| crystal | space group | system | expt. | functional | remark | result |
|---|---|---|---|---|---|---|
| Ta8Nb | I4/mmm, No. 139 | neutral oxygen interstitial, 27-atom supercell, Nb-rich conditions | - | mBEEF | doubtful: it includes the strain energy of another functional's geometry | formation energy -3.91 eV |
| ZrCo2P2 | I4/mmm, No. 139 | - | - | PBEsol+DMFT | - | largest lasting moment of a d shell in the paramagnet 0.274 μB; largest instantaneous moment of a d shell 1.341 μB; mass enhancement of the quasiparticles 1.450 |
| Pt4S4SeTe3 | Cm, No. 8 | bromine on the sulfur site (site 1 of 3), 1 out of 12 | - | PET-OMat-S+D3(BJ) (machine-learned potential) | - | substitution energy 0.50 eV |
| YPt3As(100) slab | I4mm, No. 107 | 10.0 Å slab | - | HISS | - | density of states within about 0.2 eV of the Fermi level 0.435 states/eV per atom |
| CsBeCuS2 | Cmme, No. 67 | gallium on the beryllium site, 1 out of 8 | - | HSE06 | doubtful: it includes the strain energy of another functional's geometry | substitution energy 2.43 eV |
| MgYPdAu | - | (110) film, ≈12 Å thick, Au → Cu substitution at the outermost Au sites | - | r2SCAN | - | work function 3.29 eV |
| TiV2Se6 | - | iron on the vanadium site in a sheet, 1 out of 6 | - | PBEsol | - | lattice constant a 3.308 Å; lattice constant b 17.21 Å; height between the outermost atoms 3.292 Å; mean distance from the doped site to its 6 nearest neighbours 2.418 Å; change in area per atom -1.437 % |
| BaRh2GeP(100) slab | I4mm, No. 107 | 8.0 Å slab | - | vdW-DF3-opt1 | doubtful: it includes the strain energy of another functional's geometry | surface energy 1.33 J/m² |
| Ta5Ti3Si8 | Cm, No. 8 | - | - | v2-sregTM | - | calculated band gap 0.00 eV |
| Sn2Si3C2Ge3 | C2, No. 5 | indium on the tin site, 1 out of 6 | - | r²SCAN+rVV10 | - | substitution energy 0.32 eV |
| MnNi4 | C2/m | - | Ni0.8Mn0.2 (alloy): ordered moment = 0.98 μB (for Mn, 96 K, in 20 kOe field, neutron diffuse scattering) | r2SCAN | - | density of states within about 0.4 eV of the Fermi level 1.000 states/eV per atom; spin polarisation near the Fermi level -68.47 %; largest spin moment on one atom 3.549 μB |
| CaMnOS(100) slab | Cmc2_1, No. 36 | 9.4 Å slab | - | PBEsol | not the ground state | net magnetic moment 1.25 μB per atom |
| La2RhPdGe4 | Pm, No. 6 | neutral vacant germanium site (site 2 of 4), 32-site supercell, all Δμ = 0 relative to the elemental phases | - | PBEsol | - | formation energy 2.19 eV |
| Ti2NbN3 | Immm, No. 71 | -2% biaxial strain in the (010) plane | - | LDA | - | density of states within about 0.4 eV of the Fermi level 0.409 states/eV per atom |
| AgAlTe2 | I-42d | Hf substituting for Al, 1 in 10 | - | PBEsol | doubtful: the moment doesn't fit the electron count, so bands are partly filled on this k-mesh | net spin moment of the cell 0.782 μB; largest spin moment on one atom 0.370 μB |
| ScGe3 | Cmcm, No. 63 | neutral nitrogen interstitial, calculated in a cell of 32 atoms | - | r2SCAN | - | largest shift of a host atom 0.135 Å |
| BaGeOsO6 | P312, No. 149 | - | - | MACE-MPA-0 (machine-learned potential) | - | formation energy -1.86 eV per atom |
| MgCd2STe2 | P3m1, No. 156 | vanadium on the cadmium site (next to 3 S and 1 Te), 1 out of 8 | - | HSE06 | doubtful: the cell's symmetry or starting geometry may have kept it from a lower structure | calculated widest gap near the Fermi level 1.042 eV; calculated gap between filled and empty levels 0.000 eV |
| Mg4Zn3O7 | R3, No. 146 | - | - | PBEsol+SOC | - | calculated widest gap near the Fermi level 2.501 eV; calculated gap between filled and empty levels 2.501 eV |
| orthorhombic BaPbO3 | - | nitrogen on the oxygen site (5-fold site), 1 out of 18 | - | HSE06 | - | calculated widest gap near the Fermi level 0.377 eV; calculated gap between filled and empty levels 0.377 eV; net spin moment of the cell 1 μB; largest spin moment on one atom 0.859 μB |
| double perovskite Sr2InReO6(010) slab | - | 8.6 Å slab | - | r2SCAN | - | surface energy 1.33 J/m² |
| Pd5Ni7 | - | (100) film, about 12 Å thick ({10-12} on the underlying hexagonal axes), with Ge for the outermost Pd | - | r2SCAN | - | work function 4.68 eV |
| NbAu2 | I4/mmm, No. 139 | - | - | PBEsol | - | lowest optical phonon at the zone centre (negative if imaginary) 82.99 cm⁻¹ |
| In2Ga5P3Sb4 | Cm, No. 8 | oxygen on the phosphorus site (next to 4 In), 1 out of 9 | - | r²SCAN+D4 | - | substitution energy -0.74 eV |